DFT results

r2SCAN gives ThRu₂Si₂ (I4/mmm, No. 139) a density of 9.44 g/cm³, a cohesive energy of 6.57 eV/atom and a states at Fermi level of 0.45 per eV per atom.